Q: What does r2SCAN give for La3AgAl3Ge2 (space group P-62m) (remark: metallic, and in good metals electrons carry most of the heat)?
A: The electronic thermal conductivity LσT at 300 K (Wiedemann–Franz) is 4.4 W m⁻¹ K⁻¹, the B/G is 2.78, the longitudinal acoustic velocity is 4.21 km/s, the shear-wave speed c_s is 2.08 km/s, the Debye velocity is 2.33 km/s, the θ_D is 243 K and the minimum lattice thermal conductivity κ_min is 0.57 W m⁻¹ K⁻¹.

Q: What does r2SCAN give for SrRh6B4 (space group P6/mmm)?
A: The average QTAIM charge of Sr is 1.42 e, the average QTAIM charge of Rh is -0.23 e and the average QTAIM charge of B is -0.01 e.

Q: What does r2SCAN give for Zr2CoAs (space group Amm2)?
A: The average Bader volume of Zr is 15.2 Å3, the average Bader volume of Co is 18.4 Å3 and the average Bader volume of As is 22.4 Å3.

Q: What does r²SCAN shifted to the HSE06 gap give for Na3Gd(CO3)3 (space group Ama2)?
A: The direct absorption onset at α = 1 μm⁻¹ is 6.87 eV, the calculated excess of the optical onset over the energy gap is 0.11 eV, the direct absorption onset at α = 10 μm⁻¹ is 8.29 eV, the α at 589 nm (direct transitions only) is 0.00 per μm and the ideal solar conversion efficiency of a 0.5 micron thick PV cell without phonon-assisted absorption is 0.0 %.

Q: What does r2SCAN give for PbBiO2I (space group Cmcm)?
A: The occupation n_6s per Pb atom is 1.9, the band center ε_6s − E_VBM of occupied Pb states is -5.82 eV, the occupation n_6p per Pb atom is 1.1, the band center ε_6p − E_VBM of occupied Pb states is -2.92 eV, the occupation n_6s per Bi atom is 1.7 and the band center ε_6s − E_VBM of occupied Bi states is -8.72 eV.

Q: What does HSE06 give for Sc4Hf2C3S3 (space group C2/c)?
A: The calculated band-gap energy is 0.00 eV.

Task: estimate the r2SCAN result for ordered ZrFeRhGa0.5Al0.5 (space group P-4m2).
Answer: average Bader volume of Zr 12.9 Å3, average Bader volume of Fe 14.8 Å3, average Bader volume of Rh 21.4 Å3, average Bader volume of Ga 15.0 Å3 and average Bader volume of Al 8.7 Å3

Task: estimate the r2SCAN result for PdCuAu14 (space group P4/mmm).
Answer: average QTAIM charge of Pd 0.08 e, average QTAIM charge of Cu 0.45 e and average QTAIM charge of Au -0.04 e